compound; space group; case; theory; remark; result
VN; P6₃mc; biaxially strained by +1.5% in the (0001) plane; SCAN; -; "D(E_F) 0.494 states/eV per atom; Fermi-surface average of v_F 2.456 10⁵ m/s"
Mn3Cu3Sn2; P-6m2; -; GGA-PBEsol; -; "D(E_F) 0.818 states/eV per atom; spin polarization near E_F -51.27 %; maximum local spin moment 2.772 μ_B"
4H-Cu; P63/mmc; -; r2SCAN meta-GGA; -; "D(E_F) 0.291 states/eV per atom; Fermi-surface average of v_F 10.23 10⁵ m/s"
BaSnO₂S; P4/mmm; -; PW91; -; D(E_F) 0.145 states/eV per atom
Ti₃Co₃Ge₂Si; P-6; -; revPBE; -; D(E_F) 0.828 states/eV per atom
ZnSiPBi; R3m; -; PBE+SOC; -; "D(E_F) 0.649 states/eV per atom; Fermi-surface average of v_F 4.779 10⁵ m/s"
In₄Sb₃I₃; P2/m; biaxially strained by -1.5% in the (001) plane; GGA-PBEsol; -; "D(E_F) 0.317 states/eV per atom; strain energy 2.140 meV atom⁻¹; average of the two in-plane principal stresses (tension taken as positive) -0.715 GPa"
CdTe; P63/mmc; -; GGA-PBEsol; -; "D(E_F) 0.252 states/eV per atom; Fermi-surface average of v_F 4.357 10⁵ m/s"
delta′-Ti2N; I41/amd; +1.5% biaxial strain in the (001) plane; GGA-PBEsol; -; "D(E_F) 0.451 states/eV per atom; strain energy 8.057 meV atom⁻¹; average of the two in-plane principal stresses (tension taken as positive) 6.641 GPa"
PdPbBi; I4mm; +1% biaxial strain in the (001) plane; optB88-vdW; -; "D(E_F) 0.442 states/eV per atom; Fermi-surface average of v_F 8.292 10⁵ m/s; strain energy 1.529 meV atom⁻¹; average of the two in-plane principal stresses (tension taken as positive) 0.883 GPa"
Ni2AgSn; Fm-3m; +2.4% biaxial strain in the (111) plane, other dimensions held; GGA-PBEsol; -; "D(E_F) 0.588 states/eV per atom; Fermi-surface average of v_F 6.029 10⁵ m/s; strain energy 17.28 meV atom⁻¹; average of the two in-plane principal stresses (tension taken as positive) 7.628 GPa"
VSe2; P-3m1; on the lattice of HfSe2; DFT-LDA; -; "D(E_F) 0.690 states/eV per atom; Fermi-surface average of v_F 1.494 10⁵ m/s; spin polarization near E_F 78.97 %; maximum local spin moment 1.151 μ_B"
zinc-blende SnGe; -; P = 4.5 GPa; GGA-PBEsol; -; D(E_F) 0.024 states/eV per atom
CuZnInSb₂; Pmmm; -; DFT-LDA; doubtful; D(E_F) 0.459 states/eV per atom
PbRu₂HfO₆; P4/mmm; -; BLYP; -; D(E_F) 0.615 states/eV per atom
NiAs-type PtSn; P6₃/mmc; -; r2SCAN meta-GGA; -; "D(E_F) 0.360 states/eV per atom; Fermi-surface average of v_F 10.14 10⁵ m/s"
MoReTe4; P-6m2; at 4 GPa; rVV10; doubtful; D(E_F) 0.687 states/eV per atom
Ir2TlPb2; P-3m1; -1.2% uniaxial strain along [0001]; r2SCAN meta-GGA; -; D(E_F) 0.316 states/eV per atom
MnCoPtNi; Pmmm; -; DFT-LDA; -; "D(E_F) 1.400 states/eV per atom; Fermi-surface average of v_F 2.328 10⁵ m/s; spin polarization near E_F 7.72 %; maximum local spin moment 2.900 μ_B"
MgHfAgTl; F-43m; -; r2SCAN meta-GGA; -; "D(E_F) 0.334 states/eV per atom; Fermi-surface average of v_F 5.643 10⁵ m/s"
MgFeO₂; R-3m; -; GGA-PBE; -; "D(E_F) 0.452 states/eV per atom; Fermi-surface average of v_F 2.429 10⁵ m/s; spin polarization near E_F -100 %; maximum local spin moment 3.537 μ_B"
Pb2HfNbO6; R3m; at 9 GPa; GGA-PBE; -; "D(E_F) 0.423 states/eV per atom; enthalpy with the P4/mmm phase taken as zero 5.12 meV atom⁻¹"
CoPd₃Si₄; Pm; +2.4% (001) biaxial strain, out-of-plane dimension fixed; GGA-PBE; -; D(E_F) 0.280 states/eV per atom
CaHoPd₂; Fm-3m; +3% (001) biaxial strain, out-of-plane dimension fixed; GGA-PBE; "not the ground state; doubtful"; D(E_F) 8.141 states/eV per atom
Mn₂AsBr; P3m1; -; DFT-LDA; -; "D(E_F) 0.524 states/eV per atom; Fermi-surface average of v_F 1.639 10⁵ m/s; maximum local spin moment 3.714 μ_B"
CsRbFe₄As₄; Cmmm; -; DFT-LDA; -; "D(E_F) 0.948 states/eV per atom; spin polarization near E_F -73.90 %; maximum local spin moment 1.008 μ_B"
GaP; I4mm; P = 1.5 GPa; optB88-vdW; -; "D(E_F) 0.378 states/eV per atom; Fermi-surface average of v_F 8.126 10⁵ m/s"
Ni₃Al₄; C2/m; -; GGA-PBE; -; D(E_F) 0.525 states/eV per atom
MoP; P63/mmc; -; DFT-LDA; -; "D(E_F) 0.418 states/eV per atom; Fermi-surface average of v_F 6.184 10⁵ m/s"
GeTe; P6₃/mmc; -; rev-vdW-DF2; -; "D(E_F) 0.117 states/eV per atom; relative energy (rocksalt phase = 0) 53.21 meV atom⁻¹"
ReMoSe2S2; P3m1; -; GGA-PBEsol; -; D(E_F) 0.509 states/eV per atom
HfZrN; Cmmm; biaxially strained by -2.4% in the (100) plane; r²SCAN+rVV10; -; D(E_F) 0.403 states/eV per atom